{"compound": "an N dangling bond (backed by two Ga and one Al) with added H near the interface of Si3N4 on the polar faces of Al0.25Ga0.75N", "system": "1.1 Å into the Al0.25Ga0.75N from interface 2, the N face, (000-1), of Al0.25Ga0.75N against Si3N4", "method": "HSE", "remark": "one site in one model; a lower structure may be missing; not checked against measurements", "H binding energy (positive if bound) relative to interstitial H 5.8 Å into Al0.25Ga0.75N, Fermi level at the Al0.25Ga0.75N VBM [eV]": 0.85, "Eb (positive = bound) vs. H_i at 5.8 Å depth in Al0.25Ga0.75N, EF = (EV + EC)/2 of Al0.25Ga0.75N [eV]": 2.43, "binding energy of H (positive for bound) referenced to the H interstitial 5.8 Å deep in Al0.25Ga0.75N, EF at the conduction-band minimum of Al0.25Ga0.75N [eV]": 1.50}